Computed values

formula  method  remark  DC dielectric constant
melt-quenched amorphous Ta₁₅.₄Nb₁₃.₁O₇₁.₄  r2SCAN  a learned potential made the glass  19.479
melt-quenched amorphous Si₃₃.₃Ca₉.₄O₂₀.₁N₃₇.₃  r2SCAN  a learned potential made the glass  9.548
amorphous Y67Hf26Zr7 oxynitride with 44% N  r2SCAN  a learned potential made the glass  21.847
melt-quenched amorphous Zr₁₅.₂Al₁₀.₉Hf₁₀.₁O₅₇.₄N₆.₄  r2SCAN  a learned potential made the glass  20.542
melt-quenched amorphous La₁₆.₇Nb₈.₃Ta₈.₃O₆₆.₇  r2SCAN  a learned potential made the glass  20.608
melt-quenched amorphous Si₁₉.₉Sr₆.₅Al₆.₁Y₅.₇O₅₇.₅N₄.₃  r2SCAN  a learned potential made the glass  8.612
melt-quenched amorphous Si₂₉.₅Al₇.₆Sr₂.₈O₃₄.₃N₂₅.₉  r2SCAN  a learned potential made the glass  7.586
melt-quenched amorphous Hf₃₁Nb₂O₆₇  r2SCAN  a learned potential made the glass  18.846